First-principles data

crystal; space group; system; theory; remark; result
monoclinic Sn4SeS5; No. 6; -; r²SCAN+D3(BJ); -; "near-Fermi-level density of states (DOS, window half-width ≈ 0.4 eV) 0.312 states/eV per atom; frequency of the highest optical mode at Γ in the computed cell 287.4 cm^-1; alloy formation enthalpy from the R-3m parent compounds Sn2Se3 and Sn2S3 -0.895 meV/atom"
Nb3Au; Pm-3n; -; LDA; -; near-Fermi-level density of states (DOS, window half-width ≈ 0.4 eV) 1.179 states/eV per atom
orthorhombic Rh2IrCu3; No. 38; -; r2SCAN; -; "near-Fermi-level density of states (DOS, window half-width ≈ 0.4 eV) 1.055 states/eV per atom; frequency of the highest optical mode at Γ in the computed cell 254.3 cm^-1"
tetragonal MoTaNbC3; No. 99; -; SOGGA; -; near-Fermi-level density of states (DOS, window half-width ≈ 0.4 eV) 0.432 states/eV per atom
orthorhombic Pb3Si3Ge2; No. 25; -; PBEsol; -; "near-Fermi-level density of states (DOS, window half-width ≈ 0.4 eV) 0.235 states/eV per atom; frequency of the highest optical mode at Γ in the computed cell 350.2 cm^-1; alloy formation enthalpy from the Pmm2 parent compounds Pb3Ge5 and Pb3Si5 20.78 meV/atom"
monoclinic Mg3Cu6Al2Ga; No. 12; -; r2SCAN; -; "near-Fermi-level density of states (DOS, window half-width ≈ 0.4 eV) 0.232 states/eV per atom; isotropic shear modulus μ (Hill approximation) 49.73 GPa; E_Hill 128.3 GPa; frequency of the highest optical mode at Γ in the computed cell 330.5 cm^-1; alloy formation enthalpy from the P4/mmm parent compounds MgCu2Ga and MgCu2Al 5.587 meV/atom; νH 0.290"
orthorhombic Sc2Ti2SiGe; No. 74; -; r²SCAN+SOC; -; "near-Fermi-level density of states (DOS, window half-width ≈ 0.4 eV) 0.789 states/eV per atom; alloy formation enthalpy from the P4/nmm parent compounds ScTiSi and ScTiGe 0.235 meV/atom"
cubic MnZn12; No. 204; lattice parameters set to MnAl12 values; AM05; -; "near-Fermi-level density of states (DOS, window half-width ≈ 0.4 eV) 0.424 states/eV per atom; spin polarization P close to the Fermi level -12.58 %; highest spin moment of any atom 2.906 Bohr magnetons"
orthorhombic Mn3WB8; No. 69; -; r2SCAN; -; "near-Fermi-level density of states (DOS, window half-width ≈ 0.4 eV) 0.333 states/eV per atom; spin polarization P close to the Fermi level 29.30 %; frequency of the highest optical mode at Γ in the computed cell 885.7 cm^-1; highest spin moment of any atom 3.427 Bohr magnetons"
Cd2Pb2PSb3; C2; -; TM; -; near-Fermi-level density of states (DOS, window half-width ≈ 0.4 eV) 0.157 states/eV per atom
tetragonal LaSc2Ga3; No. 123; -; SG4; -; near-Fermi-level density of states (DOS, window half-width ≈ 0.4 eV) 0.575 states/eV per atom
orthorhombic Sr6Mg3Zn2Cu; No. 65; -; LDA; -; near-Fermi-level density of states (DOS, window half-width ≈ 0.4 eV) 0.807 states/eV per atom
orthorhombic Sr2Mg2CdAgSn4; No. 21; -; PBEsol; -; "near-Fermi-level density of states (DOS, window half-width ≈ 0.4 eV) 0.291 states/eV per atom; isotropic shear modulus μ (Hill approximation) 20.18 GPa; E_Hill 52.94 GPa; frequency of the highest optical mode at Γ in the computed cell 232.4 cm^-1; alloy formation enthalpy from the I-4m2 parent compounds SrMgAgSn2 and SrMgCdSn2 -4.631 meV/atom; νH 0.311"
tetragonal BaSrGa2Al2; No. 99; -; HSE06; -; near-Fermi-level density of states (DOS, window half-width ≈ 0.4 eV) 0.234 states/eV per atom
Sc3CoAl3Si2; P-62m; -; r2SCAN; -; "near-Fermi-level density of states (DOS, window half-width ≈ 0.4 eV) 0.322 states/eV per atom; frequency of the highest optical mode at Γ in the computed cell 389.0 cm^-1"
trigonal Ga2AlN2P; No. 156; -; PBEsol; -; "near-Fermi-level density of states (DOS, window half-width ≈ 0.4 eV) 0.073 states/eV per atom; isotropic shear modulus μ (Hill approximation) 67.76 GPa; E_Hill 174.2 GPa; single-crystal elastic constant C11 225.8 GPa; single-crystal elastic constant C12 90.44 GPa; single-crystal elastic constant C13 81.68 GPa"
cubic MgZn7Si4; No. 215; -; HISS; doubtful; near-Fermi-level density of states (DOS, window half-width ≈ 0.4 eV) 0.132 states/eV per atom
hexagonal TaSnSe2; No. 187; -; MS-PBEl; -; near-Fermi-level density of states (DOS, window half-width ≈ 0.4 eV) 0.411 states/eV per atom
trigonal SbAs5P6; No. 157; -; r²SCAN+D4; -; "near-Fermi-level density of states (DOS, window half-width ≈ 0.4 eV) 0.109 states/eV per atom; alloy formation enthalpy from the P-3m1 parent compounds AsP and SbP 7.071 meV/atom"
tetragonal Ir4PdAuZn6; No. 139; +2% uniaxial deformation along [001]; r²SCAN+SOC; -; "near-Fermi-level density of states (DOS, window half-width ≈ 0.4 eV) 0.458 states/eV per atom; ΔE vs. the undeformed cell 2.057 meV/atom; uniaxial stress (+ tensile, − compressive) 2.161 GPa"
monoclinic LaHgHfAs3; No. 11; -; PBEsol; -; "near-Fermi-level density of states (DOS, window half-width ≈ 0.4 eV) 0.294 states/eV per atom; isotropic shear modulus μ (Hill approximation) 38.76 GPa; E_Hill 99.19 GPa; frequency of the highest optical mode at Γ in the computed cell 217.8 cm^-1; νH 0.280; polycrystalline longitudinal sound velocity 3.707 km/s"
monoclinic Ti4CoNi7; No. 10; -; r2SCAN; -; "near-Fermi-level density of states (DOS, window half-width ≈ 0.4 eV) 1.184 states/eV per atom; frequency of the highest optical mode at Γ in the computed cell 411.6 cm^-1"
orthorhombic Co4GaAl3; No. 47; -; LDA (VWN); -; near-Fermi-level density of states (DOS, window half-width ≈ 0.4 eV) 0.539 states/eV per atom
monoclinic Ta2NbRu6Pt3; No. 12; at a pressure of 4 GPa; HSE06; -; near-Fermi-level density of states (DOS, window half-width ≈ 0.4 eV) 0.466 states/eV per atom
tetragonal Ir10NiPt; No. 139; -; r2SCAN; -; "near-Fermi-level density of states (DOS, window half-width ≈ 0.4 eV) 1.047 states/eV per atom; frequency of the highest optical mode at Γ in the computed cell 196.0 cm^-1; alloy formation enthalpy from the P4/mmm parent compounds Ir5Pt and Ir5Ni 0.743 meV/atom"
monoclinic GePb3C3Sn; No. 8; -; PBEsol+D3(BJ); -; near-Fermi-level density of states (DOS, window half-width ≈ 0.4 eV) 0.107 states/eV per atom
triclinic TaW5; No. 2; -; HSE06; -; near-Fermi-level density of states (DOS, window half-width ≈ 0.4 eV) 0.281 states/eV per atom
hexagonal ZrCuSn; No. 187; lattice parameters set to ZrCuGa values; SCAN; -; near-Fermi-level density of states (DOS, window half-width ≈ 0.4 eV) 0.420 states/eV per atom
orthorhombic LaCuAl3; No. 42; -; HSE06; -; "near-Fermi-level density of states (DOS, window half-width ≈ 0.4 eV) 0.243 states/eV per atom; frequency of the highest optical mode at Γ in the computed cell 331.8 cm^-1"
tetragonal Fe2AgAl3; No. 123; -; PBEsol; -; "near-Fermi-level density of states (DOS, window half-width ≈ 0.4 eV) 0.794 states/eV per atom; spin polarization P close to the Fermi level -33.81 %; highest spin moment of any atom 0.417 Bohr magnetons"
rhombohedral Al2B5N6P; No. 160; +1.5% equibiaxial strain in (0001); LDA; -; near-Fermi-level density of states (DOS, window half-width ≈ 0.4 eV) 0.027 states/eV per atom
orthorhombic MnFePt2Ni4; No. 21; -; r2SCAN; -; "near-Fermi-level density of states (DOS, window half-width ≈ 0.4 eV) 0.786 states/eV per atom; spin polarization P close to the Fermi level -56.88 %; frequency of the highest optical mode at Γ in the computed cell 269.4 cm^-1; highest spin moment of any atom 3.766 Bohr magnetons; alloy formation enthalpy from the I-4m2 parent compounds FePtNi2 and MnPtNi2 -3.718 meV/atom"